DFT results

tetragonal CrCoIrPdPtZn₃ (P4mm) was studied in r²SCAN, where its D_calc equals 12.29 g cm⁻³, its decomposition energy (negative if stable) equals 45 meV atom⁻¹, its cohesive energy (E_coh) equals 4.05 eV/atom and its electronic density of states at the Fermi level N(EF) equals 0.46 per eV per atom.

Within r²SCAN+rVV10, monoclinic Mn₂Sc₂S₅ (P2/c) is found to have a D_calc of 3.14 g cm⁻³, a decomposition energy (negative if stable) of 118 meV atom⁻¹ and a cohesive energy (E_coh) of 5.03 eV/atom.

orthorhombic RbNaCoMnSe₃ (Pccn) was studied in r²SCAN, where its D_calc equals 4.20 g cm⁻³, its decomposition energy (negative if stable) equals 9 meV atom⁻¹ and its cohesive energy (E_coh) equals 3.47 eV/atom.

Within r²SCAN+rVV10, monoclinic LaSbTe₃ (P2₁/m) is found to have a D_calc of 6.56 g cm⁻³, a decomposition energy (negative if stable) of 37 meV atom⁻¹, a cohesive energy (E_coh) of 3.90 eV/atom and an electronic density of states at the Fermi level N(EF) of 0.21 per eV per atom.

tetragonal Mn₂Ti₃N₅ (I4/mmm) was studied in r²SCAN, where its D_calc equals 5.71 g cm⁻³, its cohesive energy (E_coh) equals 5.84 eV/atom and its electronic density of states at the Fermi level N(EF) equals 0.377 per eV per atom.

orthorhombic Ni₃Al₄ (Cmmm) was studied in r²SCAN, where its D_calc equals 5.20 g cm⁻³, its decomposition energy (negative if stable) equals 28 meV atom⁻¹, its cohesive energy (E_coh) equals 4.67 eV/atom and its electronic density of states at the Fermi level N(EF) equals 0.33 per eV per atom.

Within r²SCAN, InGeO (P2/m) is found to have a D_calc of 5.89 g cm⁻³, a decomposition energy (negative if stable) of 97 meV atom⁻¹ and a cohesive energy (E_coh) of 3.97 eV/atom.

Within r²SCAN+U, orthorhombic Ni₂FeF₇ (P2₁2₁2) is found to have a D_calc of 4.48 g cm⁻³ and a decomposition energy (negative if stable) of 13 meV atom⁻¹.

Within r²SCAN, BaMo2O6 (Cmce) is found to have a D_calc of 5.62 g cm⁻³, a decomposition energy (negative if stable) of 69 meV atom⁻¹, a cohesive energy (E_coh) of 5.85 eV/atom and an electronic density of states at the Fermi level N(EF) of 0.33 per eV per atom.

Cu3Zn3In (P21/m) was studied in r²SCAN, where its D_calc equals 8.27 g cm⁻³, its decomposition energy (negative if stable) equals 23 meV atom⁻¹, its cohesive energy (E_coh) equals 2.73 eV/atom and its electronic density of states at the Fermi level N(EF) equals 0.26 per eV per atom.

monoclinic Y₂NiSnSe₆ (C2) was studied in r²SCAN+rVV10, where its D_calc equals 5.35 g cm⁻³, its decomposition energy (negative if stable) equals 59 meV atom⁻¹, its cohesive energy (E_coh) equals 4.57 eV/atom and its electronic density of states at the Fermi level N(EF) equals 0.16 per eV per atom.

Within r²SCAN, Al3B8 (Fmmm) is found to have a D_calc of 2.85 g cm⁻³, a cohesive energy (E_coh) of 5.49 eV/atom and an electronic density of states at the Fermi level N(EF) of 0.176 per eV per atom.

Within r²SCAN+rVV10, tetragonal Mn₂VS₄ (P4₁22) is found to have a D_calc of 3.70 g cm⁻³, a decomposition energy (negative if stable) of 28 meV atom⁻¹, a cohesive energy (E_coh) of 4.52 eV/atom and an electronic density of states at the Fermi level N(EF) of 0.40 per eV per atom.

LiMgTiSbO6 (R3) was studied in r²SCAN+U, where its D_calc equals 4.61 g cm⁻³ and its decomposition energy (negative if stable) equals 25 meV atom⁻¹.

orthorhombic CuAgGe (Pnma) was studied in r²SCAN, where its D_calc equals 8.52 g cm⁻³, its cohesive energy (E_coh) equals 3.37 eV/atom and its electronic density of states at the Fermi level N(EF) equals 0.274 per eV per atom.

tetragonal TiTaF₇ (I4mm) was studied in r²SCAN+U+rVV10, where its D_calc equals 4.88 g cm⁻³ and its decomposition energy (negative if stable) equals 133 meV atom⁻¹.